* AuNiPdTi in I-4m2, no. 119: DFT (r2SCAN) formation energy -0.5 eV/atom
* Mo3Ti2 in R-3m, no. 166: DFT (r2SCAN) lattice parameter a 4.429 angstrom, unit-cell parameter c 13.89 angstrom